Simulation summary

AsB4P2Sb in Cm, (010)-oriented surface, 8.4 Å film
functional: HSE03
calculated direct band gap: 1.108 eV

CdHgMg2Se4 in Cm, (010)-oriented surface, 10.7 Å film
functional: r2SCAN
calculated direct band gap: 2.005 eV

GaInNSb in Pmn21, (100)-oriented surface, 7.6 Å film
functional: LDA
calculated direct band gap: 0.824 eV

LiSe2Tl in I-42d, (110)-oriented surface, 6.3 Å film
functional: PBEsol
calculated direct band gap: 1.229 eV